First-principles data

crystal & case & functional & remark & TS energy relative to separated reactants [eV] & activation energy E_a referenced to the adsorbed state [eV] \\
\hline
methylated amorphous SiO2 (a model of SiOCH), with 2.8 Si-CH3 and 1.4 OH per nm² & reaction O-[C10H23Si]* + Ru(EtCp)2 → O-Ru(EtCp)* + [C10H23Si]EtCp (Ru(EtCp)2 = bis(ethylcyclopentadienyl)ruthenium) at a full inhibitor layer of (dimethylamino)dimethyl(octyl)silane (bound by SiMe2(nOct)(NMe2) + H* → SiC10H23* + C2H7N; 0.7 per nm²), 1.45 nm² cell & r²SCAN+rVV10 & not checked against measurements; a higher saddle may lie on the way; from a constrained structure, not a true saddle; one patch of a glass that a learned potential made; the slab may have a lower form & 2.95 & 3.64 \\